First-principles data

When RbNaLiAs in R3m is calculated with DFT-HSE06, the mean atomic volume is 30.5 Å³/atom.
When Cs2SrPb2Se4 in C2/m is calculated with vdW-DF-cx (remark: doubtful: it includes the strain energy of another functional's geometry), the formation energy is -1.10 eV atom⁻¹.
We ran DFT-PBEsol on MnNi7 in Fm-3m (-2.25% biaxial strain in the (001) plane, other dimensions held) and found that its density of states N(E) averaged over approximately E_F ± 0.2 eV is 1.265 states/eV per atom, its spin polarization near E_F is -47.50 %, its largest single-site spin moment (m_max) is 3.024 μ_B, its total energy per atom referenced to zero strain is 17.53 meV atom⁻¹ and its mean in-plane stress σ_∥ (positive = tensile) is -12.21 GPa.
When LiLuS2 in I4_1/amd is calculated with DFT-HSE06, the calculated band-gap energy is 2.99 eV.
We ran PET-MAD-S 1.6 (machine-learned potential) on LaRu2SiAs in I4mm (P = 6 GPa) (remark: without LO-TO splitting) and found that its highest Γ-point phonon frequency is 347 1/cm.
When K2AuCuSe2 in C2/m is calculated with TASK, the average electron effective mass is 0.46 m_0.
We ran optB86b-vdW on HfSn2Se5Te in Cm (remark: doubtful: it includes the strain energy of another functional's geometry) and found that its formation energy is -0.59 eV atom⁻¹.
We ran vdW-DF3-opt1 on SrSnP2O8 in P-3 and found that its average electron effective mass is 0.61 m_0.
We ran PET-OMat-S+D3(BJ) (machine-learned potential) on CsKAgSb in Ama2 and found that its compression modulus is 17 GPa.
We ran DFT-r2SCAN on Mg4IrAuSn2 in P-6m2 and found that its density of states N(E) averaged over approximately E_F ± 0.2 eV is 0.224 states/eV per atom.
When zincblende SnGe (-0.75% (110) biaxial strain) is calculated with GFN1-xTB (tight binding), the total energy per atom referenced to zero strain is 0.776 meV atom⁻¹ and the mean in-plane stress σ_∥ (positive = tensile) is -0.643 GPa.
We ran DFT-HSE06 on Cd3GeN in Pm-3m and found that its calculated band-gap energy is 0.00 eV.